First-principles data

Task: estimate the r²SCAN result for the Rh(111)/Si-terminated 3C-SiC(111) coincidence interface containing Zr (area per solute 0.75 nm², supercell with 4:3 surface cells, rotation angle 30°, in-plane strains in SiC of 0.7% and 0.7%) (remark: not checked against measurements; an idealized interface, with no sites tried inside the SiC).
Answer: minimum segregation energy over all sites, relative to a substitutional site in bulk Rh (negative if bound) -0.31 eV

Task: estimate the r²SCAN result for Hf-doped Rh Σ5 (210)[001] symmetric tilt grain boundary (fcc) (solute swapped for a Rh atom 3.6 Å from the plane of the boundary, one per 0.81 nm² of boundary area) (remark: this method missed its lab check).
Answer: solute binding energy relative to a substitutional site in bulk Rh, negative if bound 0.05 eV

Task: estimate the r²SCAN result for ruthenium at the coincidence-lattice interface of rhodium (111) with the tantalum-terminated (0001) face of WC-type TaN (solute at an Rh site, 3.3 Å from the interface plane, 1.00 nm² of interface per solute atom, matching 16:13 surface unit cells, rotated 13.9°, TaN at 1.5% and 1.5% strain) (remark: not checked against measurements; an idealized interface, with no sites tried inside the TaN).
Answer: solute binding energy relative to a substitutional site in bulk Rh, negative if bound 0.11 eV

Q: What does r²SCAN give for Nb at the Rh(111)/TiN(111) coincidence interface with Ti-terminated TiN (on the most open Rh position, 1 solute per 1.00 nm², 16:13 surface-cell ratio, 13.9° in-plane rotation, TiN under -0.4% and -0.4% strain) (remark: not checked against measurements; an idealized interface, with no sites tried inside the TiN)?
A: The solute binding energy relative to a substitutional site in bulk Rh, negative if bound is 1.55 eV.

Task: estimate the r²SCAN result for V at the coincidence interface of Rh(111) with Al-terminated α-Al2O3(0001) (most stable interstitial site, one solute atom per 0.75 nm², matched at 3:1 surface cells, rotated by 30°, Al2O3 strained by -2.2% and -2.2%) (remark: not checked against measurements; an idealized interface, with no sites tried inside the Al2O3; the cell's two interfaces act on each other across the thin layer; the host has moments that may be an artifact).
Answer: solute binding energy relative to a substitutional site in bulk Rh, negative if bound 0.80 eV